DFT results

[HSE03] In2Ga3P3As2 (space group R3m), +1.5% biaxial strain in the (11-20) plane, other dimensions held: calculated E_gap = 0.51 eV
[HISS] TiCuAl4 (space group Amm2): calculated E_gap = 0.00 eV
[HSE06] CaCuAl (space group P-6m2): calculated E_gap = 0.00 eV
[BEEF-vdW] MgScZn (space group P-62m, no. 189): calculated E_gap = 0.00 eV
[HLE17] SrYScTe4 (space group P2/m, no. 10), under biaxial strain of +2.4% in the (001) plane: calculated E_gap = 1.23 eV
[r2SCAN+rVV10+SOC] SrZn5 (space group P6/mmm, no. 191): calculated E_gap = 0.00 eV
[HSE06] WNi (space group Cmcm, no. 63): calculated E_gap = 0.00 eV
[HSE06] CsCaLaBr6 (space group P312): calculated E_gap = 5.93 eV
[GW (G₀W₀@HSE06)] Bi2SO6 (space group Ccce, no. 68): calculated E_gap = 4.11 eV
[HSE06] TaRu2Si (space group P4/mmm): calculated E_gap = 0.00 eV
[GW (G₀W₀@r2SCAN)] MgGa2SiN4 (space group I-42m, no. 121): calculated E_gap = 4.52 eV
[r2SCAN-L] Sn2SiGeO8 (space group I-4m2): calculated E_gap = 1.96 eV
[HSE06] Ag4TeS7 (space group P1, no. 1), under biaxial strain of +3.6% in the (001) plane: calculated E_gap = 2.35 eV
[HSE06+D3] GaAlSeS (space group P3m1, no. 156): calculated E_gap = 2.26 eV
[HSEsol] Al3P2Sb (space group I-4m2), +2% biaxial strain in the (001) plane, other dimensions held: calculated E_gap = 1.67 eV
[HSE06] BeHg3S2Se2 (space group Fmm2, no. 42), under biaxial strain of -2% in the (001) plane: calculated E_gap = 1.01 eV
[HISS] TaPd (space group P4/nmm, no. 129), [100] axis strained by +1.6%, remaining dimensions unchanged: calculated E_gap = 0.00 eV
[PBEsol] Rb3LuBr4Cl2 (space group P-1, no. 2): calculated E_gap = 4.47 eV
[SCAN] Pb2Sn2Se2TeS (space group Pmm2, no. 25): calculated E_gap = 0.00 eV
[r2SCAN0] Sc2InN3 (space group P-3m1, no. 164): calculated E_gap = 3.11 eV
[mBEEF] orthorhombic PtSi, uniaxial [001] strain of -1%: calculated E_gap = 0.00 eV; vs measured: unstrained PtSi (B31, Pnma): band gap 0 eV (a metal, no gap)
[HSE06] ScHfTi2O4 (space group P2/m, no. 10): calculated E_gap = 0.00 eV
[AM05] Ti2GaN (space group R-3m, no. 166), sheared by +2.25% between the [1-100] and [0001] axes: calculated E_gap = 0.00 eV
[AM05] w-BN (space group P63mc), -4.5% uniaxial strain along [11-20], other dimensions held: calculated E_gap = 4.58 eV; vs measured: unstrained BN (hexagonal, P63/mmc): band gap 6.4 eV (approximate)
[HSE06] Sr4SnTe5 (space group R-3m, no. 166): calculated E_gap = 1.98 eV
[HSE03] SbSeCl (space group P3m1, no. 156): calculated E_gap = 1.39 eV
[WC] Pd (space group Fm-3m), +1.6% biaxial strain in the (110) plane, other dimensions held: calculated E_gap = 0.00 eV; vs measured: unstrained Pd (Fm-3m): band gap 0 eV (a metal, no gap)
[HSE06] Y2CN2O2 (space group P63/mmc), +0.75% uniaxial strain along [0001]: calculated E_gap = 5.14 eV
[HSE06] MgCN2 (space group P6_3/mmc, no. 194): calculated E_gap = 4.94 eV
[r2SCAN+rVV10] Mg2In (space group Pmmn): calculated E_gap = 0.00 eV; vs measured: Mg2In (P-62m): band gap 0 eV (a metal, no gap)
[r2SCAN+SOC] Hf5Cd (space group P4/mmm, no. 123): calculated E_gap = 0.00 eV
[rVV10] InGaI6 (space group C2, no. 5), keeping the InGaAt6 lattice: calculated E_gap = 0.90 eV